Simulation summary

At the r2SCAN molecular dynamics level, one impact of a neutral 8 eV He atom on clean (100)-oriented tungsten surface (perpendicular impact on a slab at 0 K, lateral offsets of 1.45 and 1.70 Å from two uppermost W atoms, depth positive below the highest host atom and negative above) (remark: one trajectory, not a mean) shows a depth of the impinging particle after 24.2 fs of simulation time of 0.10 Å, a depth of the impinging particle after 27.6 fs of simulation time of -0.04 Å, a depth of the impinging particle after 36.5 fs of simulation time of -0.97 Å, a depth of the impinging particle after 43.8 fs of simulation time of -2.12 Å, a depth of the impinging particle after 47.3 fs of simulation time of -2.70 Å and a depth of the impinging particle after 54.3 fs of simulation time of -3.87 Å.